Simulation summary

Q: What does LDA give for wurtzite InAs in P63mc?
A: The lowest ω_opt(Γ) (< 0 if imaginary) is 39.12 cm⁻¹.

Task: estimate the BLYP result for ordered Mg₀.₅Hg₀.₅S in I4̄2d, #122.
Answer: computed bandgap 1.32 eV

Q: What does PBEsol give for Pb₆S₂Se₃Te in P2/m, #10?
A: The cell volume per atom is 28.2 Å^3/atom.

Task: estimate the AM05 result for Hf₂MoAl₃ in R3̄m, #166.
Answer: cell volume per atom 17.2 Å^3/atom

Q: What does PBEsol give for Zr3Nb2WN6 in P3m1?
A: The electron-phonon resistivity at 300 K is 73.1 micro-ohm cm.

Q: What does MS1 give for Ba₂OS in R3̄m, #166?
A: The cell volume per atom is 26.9 Å^3/atom.

Task: estimate the PET-OMat-S (machine-learned potential) result for Ta₂CuRuNi₂Ga₂ in C222, #21 (on the lattice of V2CuRuNi2Ga2) (remark: without LO-TO splitting).
Answer: top zone-centre optical mode 298 cm⁻¹

Task: estimate the LDA result for RuLiO₃ in Pmmm, #47 (on the lattice of RuAgO3).
Answer: computed bandgap 0.00 eV

Task: estimate the PET-OMat-S (machine-learned potential) result for Ba₃Pt₃AlZn₂In₃ in Cm, #8.
Answer: G_VRH 16.97 GPa, VRH Young's modulus 45.53 GPa, largest normal-mode wavenumber at the simulation cell's Brillouin-zone center 295.5 cm⁻¹, mixing energy relative to BaPtZnIn and BaPtAlIn in the R3m structure -0.532 meV atom⁻¹, Poisson's ratio (Voigt–Reuss–Hill average) 0.341 and vL (polycrystal) 3.045 km/s

Task: estimate the revTPSS result for In5P3Sb2 in R3m (remark: doubtful: it includes the strain energy of another functional's geometry).
Answer: heat of formation -0.05 eV atom⁻¹

Q: What does PET-OMat-S (machine-learned potential) give for AlB2-type ScB₂ (+0.8% biaxial strain in the (0001) plane)?
A: The strain energy is 2.161 meV atom⁻¹ and the direction-averaged in-plane stress σip (positive for tension) is 4.188 GPa.

Experiment gives unstrained PbS (cubic, Fm-3m) a = 5.94 Å and a density of 7500 kg/m³ (299 K).
Q: What does PBEsol give for galena (PbS) in Fm3̄m, #225 (-2% biaxial strain in the (111) plane)?
A: The lattice parameter along the a axis is 5.868 Å, the density is 7.874 g/cc, the average nearest-neighbor distance is 2.934 Å, the d_min(S–first shell) is 2.934 Å, the longest S bond length in the first coordination shell is 2.934 Å and the strain component in the direction normal to (111) is 2.178 %.